DFT results

We ran r2SCAN meta-GGA on KMg4P3 (P4/mmm) and found that its volume is 24 Å³/atom.
When the monoclinic AlRu6Si2Ti3(010) surface (C2/m) is calculated with r2SCAN meta-GGA, the surface energy is 2.6 J/m2.